Calculated properties

Task: estimate the HSE12s result for Si3C (P-3m1, #164) (+3% uniaxial strain along [11-20], other dimensions held).
Answer: density of states within about 0.2 eV of the Fermi energy 0.104 states/eV per atom, ΔE vs. the undeformed cell 8.217 meV per atom and uniaxial stress σ (positive in tension) 6.071 GPa

Q: What does r2SCAN give for Ba2SbBr (P4/mmm, #123) (on the lattice of Sr2SbBr)?
A: The density of states within about 0.2 eV of the Fermi energy is 0.103 states/eV per atom.

Task: estimate the LDA result for copper aluminium ditelluride (CuAlTe2) (R3m, #160).
Answer: density of states within about 0.2 eV of the Fermi energy 0.107 states/eV per atom

Q: What does r2SCAN+SOC give for tantalum digermanide (TaGe2) (I4/mmm, #139)?
A: The density of states within about 0.2 eV of the Fermi energy is 0.251 states/eV per atom and the avg. Fermi velocity vF is 8.340 10⁵ m/s.

Task: estimate the r2SCAN result for Pt3P2 (P-4m2, #115) (on the lattice of Rh3P2).
Answer: density of states within about 0.2 eV of the Fermi energy 0.508 states/eV per atom, direction-averaged Drude plasma frequency 4.252 eV, unscreened plasma energy in the basal plane 4.423 eV, ωp ∥ c 3.888 eV, ⟨ρλ⟩ (orientational average) 14.52 10⁻¹⁶ Ω m² and basal-plane ρλ 13.98 10⁻¹⁶ Ω m²

Q: What does r2SCAN+D3(BJ)+SOC give for SrMgAgSn2 (I-4m2, #119) (+1.5% uniaxial strain along [001])?
A: The density of states within about 0.2 eV of the Fermi energy is 0.208 states/eV per atom, the ΔE vs. the undeformed cell is 1.573 meV per atom and the uniaxial stress σ (positive in tension) is 1.305 GPa.

Q: What does r2SCAN+SOC give for Pd4Se (P-421c) (-1% biaxial strain in the (001) plane)?
A: The density of states within about 0.2 eV of the Fermi energy is 0.460 states/eV per atom, the ΔE vs. the undeformed cell is 1.371 meV per atom and the mean in-plane normal stress in the tension-positive convention is -1.309 GPa.

Task: estimate the LDA result for Ba2Cd4P2SbAs (I4mm, #107) (on the lattice of Ba2Ca4P2SbAs).
Answer: density of states within about 0.2 eV of the Fermi energy 0.353 states/eV per atom

Task: estimate the PBEsol result for In4BiSb3 (I4mm, #107) (at 0.5 GPa) (remark: doubtful: it relaxed to a cell whose proportions differ from the given one's by over 8%).
Answer: density of states within about 0.2 eV of the Fermi energy 0.290 states/eV per atom

Q: What does r2SCAN+SOC give for LaAu2Pt3 (Cmmm, #65)?
A: The density of states within about 0.2 eV of the Fermi energy is 0.526 states/eV per atom.

Task: estimate the MS2 result for BaCuAl2 (R-3m, #166) (on the lattice of BaPtAl2).
Answer: density of states within about 0.2 eV of the Fermi energy 0.772 states/eV per atom and avg. Fermi velocity vF 4.144 10⁵ m/s

Q: What does HSE06 give for CdSc2ZrO (P4/mmm)?
A: The density of states within about 0.2 eV of the Fermi energy is 0.429 states/eV per atom, the shear modulus (VRH average) is 72.99 GPa, the E_VRH is 181.1 GPa, the single-crystal elastic constant C11 is 197.5 GPa, the single-crystal elastic constant C12 is 73.58 GPa and the single-crystal elastic constant C13 is 68.92 GPa.

Task: estimate the AM05 result for MgYZn2In (I-4m2, #119).
Answer: density of states within about 0.2 eV of the Fermi energy 0.506 states/eV per atom

Q: What does PBEsol give for Ir3NiSi2 (P-4m2, #115)?
A: The density of states within about 0.2 eV of the Fermi energy is 0.596 states/eV per atom, the shear modulus (VRH average) is 75.55 GPa, the E_VRH is 205.9 GPa, the single-crystal elastic constant C11 is 347.0 GPa, the single-crystal elastic constant C12 is 236.0 GPa and the single-crystal elastic constant C13 is 166.0 GPa.

Task: estimate the vdW-DF-C09 result for Sc2RuNi (Fm-3m, #225).
Answer: density of states within about 0.2 eV of the Fermi energy 0.427 states/eV per atom, avg. Fermi velocity vF 4.383 10⁵ m/s, shear modulus (VRH average) 65.01 GPa, E_VRH 169.9 GPa, single-crystal elastic constant C11 228.2 GPa and single-crystal elastic constant C12 105.2 GPa

Q: What does PBEsol give for SrAgIn (Imm2, #44)?
A: The density of states within about 0.2 eV of the Fermi energy is 0.544 states/eV per atom, the shear modulus (VRH average) is 20.62 GPa, the E_VRH is 53.93 GPa, the direction-averaged Drude plasma frequency is 3.446 eV, the ⟨ρλ⟩ (orientational average) is 23.08 10⁻¹⁶ Ω m² and the Poisson's ratio (Hill) is 0.308.